Simulation summary

1. AlGa (space group C2/m, #12), 2 + 2 superlattice: WC density of states within about 0.4 eV of the Fermi energy 0.376 states/eV per atom
2. YTaN₂ (space group P6₃/mmc, #194): r2SCAN enthalpy of formation -1.68 eV per atom
3. TaNbS4 (space group P3m1), 2 + 2 superlattice: rVV10 volume per atom 19.7 Å^3/atom
4. Hf₂CoPt (space group P2₁/m, #11): r2SCAN volume per atom 17.1 Å^3/atom